Simulation summary

formula	space group	system	experimental value	functional	remark	result
beta-tridymite SiO2	P63/mmc	-	a = 5.03, c = 8.22 Å (high tridymite, high-temperature form), density 2.2 g/cm³ (high tridymite, high-temperature form)	DFT (PBEsol)	-	lattice parameter along the a axis 5.259 Å; c-axis lattice parameter 8.582 Å; crystal density 1.942 g cm⁻³; average nearest-neighbor distance ⟨dNN⟩ 1.610 Å; minimum distance from O to its nearest neighbors 1.610 Å; maximum distance from O to its first-shell neighbors 1.610 Å
beta-Ge3N4	P63/m	-	Ge3N4 (phase not stated): formation enthalpy -61.9 kJ/mol (298 K)	DFT (PBEsol)	doubtful: it includes the strain energy of another functional's geometry	formation enthalpy -0.19 eV/atom
rhombohedral BaTiO₃	R3m, #160	uniaxial strain ∥ [1-100]: -3.6%	unstrained BaTiO3 (perovskite, P4mm): band gap 3.3 eV (approximate)	HSE06 hybrid DFT	-	theoretical VBM–CBM gap 3.86 eV
Ga₂Al₃BAs₆	P3m1, #156	-	-	GFN1-xTB (tight binding)	-	cell volume per atom 21.0 Å³/atom
Si	-	-	smallest direct gap 3.4 eV (298 K, at Γ)	GW (G0W0@LDA)	-	theoretical min. direct gap 3.180 eV
Cs2LiCrF6	P-3m1	-	-	PBE+U	-	largest single-site spin moment (m_max) 2.910 μ_B
RuCoSn₂	P6/mmm, #191	in the FeCoSn₂ lattice	-	DFT (PBEsol)	-	near-Fermi-level density of states (DOS, window half-width ≈ 0.4 eV) 0.882 states/eV per atom; spin polarisation in the vicinity of the Fermi level -11.10 %; largest single-site spin moment (m_max) 0.753 μ_B
Li₃SbNi₂O₆	C2/c, #15	biaxial ε∥ = +0.75%, (100) plane	-	DFT (PBE)	-	maximum distance from Li to its first-shell neighbors 2.281 Å; out-of-plane strain ε⊥ for the (100) orientation -0.415 %
In₂HfWO₇	Cm, #8	-	-	DFT (PBEsol)	-	near-Fermi-level density of states (DOS, window half-width ≈ 0.4 eV) 0.349 states/eV per atom
EuCo₂Si₂	I4/mmm, #139	under biaxial strain of -3% in the (001) plane, other dimensions fixed	-	DFT (PBE)	-	magnetic moment 1.36 μB per atom
1T-HfSe2	P-3m1	+1.6% biaxial strain in the (0001) plane, other dimensions held	-	PBE+D3(BJ)	-	average nearest-neighbor distance ⟨dNN⟩ 2.680 Å; minimum distance from Hf to its nearest neighbors 2.680 Å; maximum distance from Hf to its first-shell neighbors 2.680 Å
CuPt-ordered In₀.₅Ga₀.₅As	-	-	-	WC	-	lowest optical phonon frequency at Γ (imaginary shown as negative) 47.07 cm-1